Simulation summary

DD-RSH-CAM predicts that Cr(i) in wurtzite BeO has a d_min(Cr–O), q = +4 of 1.79 angstrom, a d_min(Cr–O), q = +3 of 1.88 angstrom, a d_min(Cr–O), q = +2 of 1.90 angstrom, a d_min(Cr–O), q = +1 of 1.98 angstrom, a d_min(Cr–Be), q = -3 of 1.83 angstrom and a d_min(Cr–O), q = -4 of 1.97 angstrom.
DFT (r2SCAN) gives Cr on Si's site in ZrSiO4 in I41/amd a d_min(Cr–O), q = -2 of 1.88 angstrom and a Cr off-site displacement, q = -2 of 0.00 angstrom.